Calculations on water-induced Si-C bond scission in the Si(OH)3-CH2CH2SiH3 cluster model of SiC or SiCO in aqueous solution (extra explicit H2O: 3, medium: pure water, mechanism: direct with no adduct) with r²SCAN-D4/SMD//B3LYP-D4 (remark: this method missed its lab check) yield a Gibbs energy barrier at 25 °C (largest rise from the reactants or any minimum reached first) of 181.5 kJ/mol and a log10 of the Eyring rate per bond in s⁻¹ (25 °C, in pure water) of -19.0.